Computed values

compound  symmetry  system  functional  remark  result
gas-phase ion-pair formation e⁻ + In(NH2)(NHtBu)2 → In(NH2)(NHtBu)⁻ + NHtBu⁺ (rearranged) + e⁻  -  -  ωB97M-V//ωB97X-D3(BJ)  not checked against measurements  thermochemical reaction threshold ΔE(0 K) 5.87 eV
Ir(CH2CH)(ads) → Ir(ads) + CH2CH(ads) on Ir(100)  -  -  RPBE//rev-vdW-DF2  this method puts whole depositions too far uphill  surface reaction energy ΔE, each adsorbate in its own cell -0.01 eV
aqueous Sc(OH)2(H2O)-OSc(OH)2(H2O) + H3PO4 reaction (Sc–O cleavage, Sc2O3 cluster model)  -  3 further explicit waters, etchant at 1 mol/L, a path on which the metal first binds the new group  ωB97M-V/C-PCM//B3LYP-D4  this method missed its lab check; the metal has fewer neighbors than in many solids, so may react far more easily than its film; the metal may hold too few waters; ωB97M-V's barriers on metals are below measured ones; forms with a further bridge, which can be much lower, were left out  largest free energy barrier at 25 °C measured from the reactants or any preceding on- or off-pathway minimum 43.2 kJ mol⁻¹; log₁₀(k_TST/s⁻¹) per bond (25 °C, [etchant] = 1 M) 5.2
amorphous indium gallium zinc oxide with an atomic ratio of In:Ga:Zn = 1:3:6  -  O atom (bonded to 1 In and 3 Zn; 3.43 Å from the defect) at an O vacancy (charge 0; the missing O was bonded to 1 In, 1 Ga and 2 Zn; nearest metals In at 1.6 Å, Ga at 1.9 Å, Zn at 2.1 Å, Zn at 2.1 Å and Zn at 3.5 Å)  LAK on r2SCAN geometries  such values missed their lab check; a learned potential made the glass  C_Q (e²qQ/h) of ¹⁷O 1.95 MHz
(2×1)-reconstructed Ge(100) surface with each dimer capped by one SH and one H and all SH on the same side of the row  -  band of the antisymmetric C-H stretch of CH3 bonded to Si (6 modes per cell) at the reacting site after the step S-H* + SiMe3(NMe2) → S-SiMe3* + HNMe2, 1.3 nm² cell  PBEsol  not checked against measurements; the product may have lower forms; rough, from few k-points  integrated IR absorption intensity per cell, summed over both in-plane polarisations 18 km/mol
regular Al–O bond near the Al2O3/Ge(001) interface  -  0.9 Å into the amorphous Al2O3 from interface 1, the upper (001) face of Ge against Al2O3, total charge 0, reaction: Al-O + H2O → Al-OH + H-O  r2SCAN+rVV10  one path at one site in one model; an end point may not be fully relaxed; the end is hardly a minimum; the path dips below its start; not checked against measurements  reaction energy, ΔE 0.55 eV
Mn at the Ir(111)/bilayer graphene coincidence interface  -  one solute atom per 0.83 nm², matched at 13:16 surface cells, rotated by 13.9°, graphene strained by -0.5% and -0.5%  rev-vdW-DF2  not checked against measurements; an idealized interface, with no sites tried inside the graphene  solute binding energy at the most stable site relative to a substitutional site in bulk Ir, negative if bound -0.27 eV
dmap adsorbed on Al/Ni-terminated NiAl(110) precovered with 2.4 dmap per nm²  -  1.64 nm² cell, dmap: 1-dimethylamino-2-propoxide  rev-vdW-DF2  the layer rearranges into a higher form than its reference, and a lower one may exist; the layer has a lower arrangement that the search missed  total net Bader charge summed over the adsorbate atoms -0.86 e; ΔWF on adsorption 0.33 eV; ω_max of the adsorbate (harmonic) 3050 cm^-1
4H-silicon carbide  -  Mg substituting for Si, 4H polytype, charge 0, C3v symmetry, local vibrational mode: the highest of 3, mostly of atoms other than the defect's Mg, in a phonon gap  r²SCAN  -  fractional contribution to the mode kinetic energy from a C neighbour 2.06 Å away from the Mg of the defect 0.59; kinetic energy distribution (KED) fraction for the Mg atom in the defect 0.06
pyridine adsorbed on bare Re(0001)  -  coverage 0.95 per nm², intact  r2SCAN+rVV10  -  q_ads (Bader, net) -0.83 e; adsorbate-induced work-function shift, Δφ -0.85 eV
amorphous indium gallium zinc oxide with an atomic ratio of In:Ga:Zn = 4:1:1  -  Zn atom (bonded to 4 O; 2.31 Å from the defect) at an O vacancy holding two H (charge +2; as one H on metal and a hydroxyl; the missing O was bonded to 3 In and 1 Zn; nearest metals In at 2.1 Å, In at 2.3 Å, Zn at 2.3 Å, In at 2.6 Å and Ga at 3.3 Å)  r²SCAN  not checked against measurements; a learned potential made the glass; without the cell's charged background, about 0.2 eV higher per unit of positive charge; with the core hole its sign may differ  Zn 1s XPS binding energy shift (initial-state approximation) referenced to the mean of all Zn sites in the defect-free film 1.02 eV; change in the atom's initial-state Zn 1s binding energy on introducing the defect 1.33 eV
bare amorphous InGaZnO4  -  band of the Al-O stretch of O bonded to Al and three Zn (mixed with the motion of the slab's own bonds; one mode per cell) at the reacting site before the step AlMe2* → AlMe* + Me* (earlier: AlMe3 monomer dissociates at its bond to Me), 1.2 nm² cell  rev-vdW-DF2  not checked against measurements; one small patch, and a learned potential made the glass  integrated IR absorption intensity per cell, polarised along the surface normal 1.7 km/mol
MgAl2O4 spinel  Fd-3m  W on Al's site, in the growth that favours it most, with chemical potentials relative to the elements of 0 eV for W and -3.42 eV for Al  r2SCAN with HSE06 band edges  not checked against measurements  formation energy in the +2 charge state with the Fermi level at the valence band maximum -4.44 eV; formation energy in the +1 charge state with the Fermi level at the valence band maximum -1.49 eV; formation energy in the 0 charge state with the Fermi level at the valence band maximum 2.56 eV; formation energy in the -1 charge state with the Fermi level at the valence band maximum 9.25 eV; formation energy in the -2 charge state with the Fermi level at the valence band maximum 16.59 eV; defect formation energy with EF halfway between the VBM and CBM 2.10 eV
anatase TiO2 with 1 W for Ti and 2 N for O in 16 formula units  -  lowest arrangement found, stress-free, space group Pm  r2SCAN+rVV10  not checked against measurements  mean Ti–X distance (X = bonded atom) 1.949 Å; shortest Ti bond length 1.843 Å; ECoN(Ti) 5.9; Δr_max(Ti) from the ideal site 0.14 Å; mean W–X distance (X = bonded atom) 1.907 Å; shortest W bond length 1.773 Å
aqueous Y(OH)F(H2O)-OY(OH)2(H2O) + HF reaction (Y–O cleavage, Y2O3 cluster model)  -  3 further explicit waters, etchant at 1 mol/L, a path on which the metal first binds the new group  ωB97M-V/C-PCM//B3LYP-D4  this method missed its lab check; includes the metal's uptake of water; the metal may hold too few waters; forms with a further bridge, which can be much lower, were left out  Gibbs free energy of the first transition state (Y-F bond formation) relative to the separated reactants at 25 °C -136.5 kJ mol⁻¹; Gibbs energy with respect to the infinitely separated reactants of the intermediate with the bond intact and a new group other than water coordinated to the metal at 25 °C -197.4 kJ mol⁻¹; Gibbs free energy of TS2 (Y–O bond cleavage) relative to the separated reactants at 25 °C -158.8 kJ mol⁻¹; Gibbs free energy change from the separated reactants to the product complex at 25 °C -148.3 kJ mol⁻¹
an O vacancy holding one H in amorphous In-Si oxide (In:Si = 5:1)  -  mean over sites  HSE06 + transition-state theory with r2SCAN prefactors  a learned potential made the glass; not checked against measurements; in r2SCAN it would probably ionise first at some sites  log10 of the hop rate (s⁻¹) for the lowest-barrier jump of metal-bound H to form a hydroxyl, charge state +1, 100 °C -1.9; log10 of the hop rate (s⁻¹) for the lowest-barrier jump of metal-bound H to form a hydroxyl, charge state +1, 250 °C 2.4; log10 of the hop rate (s⁻¹) for the lowest-barrier jump of metal-bound H to form a hydroxyl, charge state +1, 400 °C 4.8
monoclinic gallium oxide  -  pair made of a missing O atom and S substituting for O, on the O site with 3 Ga neighbours at a mean 1.91 Å and the O site with 4 Ga neighbours at a mean 2.01 Å, net spin 1 μB at charge +3 and 0 μB at charge +2  HSE06  one charge is never the lowest (negative U); the same atoms are lower as another defect; the pair isn't bound at some charges  (+3/+2) level relative to the valence band maximum 0.44 eV; (+3/+2) level's depth below the conduction band minimum 3.77 eV
amorphous In-Zn-O with In:Zn = 5:1  -  In atom (bonded to 5 O; to 6 O without the defect; 2.40 Å from the defect) at an O vacancy (charge 0; the missing O was bonded to 3 In and 1 Zn; nearest metals In at 2.1 Å, Zn at 2.1 Å, In at 2.1 Å, In at 2.4 Å and In at 3.8 Å)  r²SCAN  not checked against measurements; a learned potential made the glass; it may ionize in a larger cell; with the core hole its sign may differ  In 1s XPS binding energy shift (initial-state approximation) referenced to the mean of all In sites in the defect-free film 0.38 eV; change in the atom's initial-state In 1s binding energy on introducing the defect 0.32 eV
amorphous Ga-Zn-O with Ga:Zn = 1:1  -  O atom (bonded to 2 Ga; to 2 Ga and 1 Zn without the defect; 2.90 Å from the defect) at interstitial H (charge -1; as H on metal; nearest metals Zn at 1.7 Å, Zn at 1.7 Å, Zn at 3.2 Å, Ga at 3.3 Å and Ga at 3.3 Å)  r²SCAN  not checked against measurements; a learned potential made the glass; usually not the lowest form at this charge; without the cell's charged background, about 0.2 eV higher per unit of positive charge; with the core hole its sign may differ  O 1s XPS binding energy shift (initial-state approximation) referenced to the mean of all O sites in the defect-free film -0.60 eV; change in the atom's initial-state O 1s binding energy on introducing the defect -0.72 eV
NH2 adsorbed on AlN(10-10) with one OH on each top Al and one H on each top N  -  coverage 1.08 per nm², intact  r2SCAN+rVV10  the surface is metastable, as it has a lower form  q_ads (Bader, net) -0.01 e; change in vacuum level on adsorption -0.04 eV; magnitude of the net Hirshfeld spin moment on the adsorbate 0.95 Bohr magnetons
β-Si3N4(0001) with 6.0 NH2 and 6.0 NH per nm²  -  band of the rock of CH2 bonded to C and N (mixed with the rock of CH3 bonded to C; the lower in wavenumber of 2 such; one mode per cell) at the reacting site before the step N-Hf(NH2)(NEtMe)2* + NH3 → N-Hf(NH2)2(NEtMe)* + HNEtMe (earlier: Hf(NEtMe)4 binds at N-H and loses NEtMe as HNEtMe, then NH3 replaces the grafted group's NEtMe with NH2, releasing HNEtMe), 1.5 nm² cell  r2SCAN+rVV10  not checked against measurements  integrated IR absorption intensity per cell, polarised along the surface normal 0.4 km/mol
VN  P-6m2  Cl migration by the interstitial mechanism, at rest Cl takes a site of N and pushes that atom out  RPBE on rescaled r2SCAN geometries  not checked against measurements; the lowest interstitial has a host atom off its site, which may take a high barrier to reach; in the undisturbed crystal it would dissolve less, bind to vacancies much more strongly and perhaps move faster; the small cell strains the interstitial, raising its energy; the small cell strains the saddle, raising its energy; a lower path may have been missed  activation energy for migration along [001] neglecting zero-point energy 4.61 eV; energy barrier for [001] diffusion with zero-point vibrational energy from r2SCAN 4.60 eV
amorphous In-Zn-O with In:Zn = 2:1  -  Zn atom (bonded to 4 O; 3.74 Å from the defect) at interstitial H (charge -1; as a hydroxyl; nearest metals Zn at 2.5 Å, In at 2.5 Å, Zn at 2.5 Å, In at 2.9 Å and Zn at 3.1 Å)  LAK on r2SCAN geometries  such values missed their lab check; a learned potential made the glass; it may ionize in a larger cell; metals trap two of the electrons, and in HSE06 such forms are almost never as stable as charge +1  QCC C_Q for Zn-67 18.2 MHz
cobalt disilicide  #225  Cd substituting for Co  r²SCAN  not checked against measurements  Cd impurity formation energy, referenced to bulk Cd and bulk Co 3.84 eV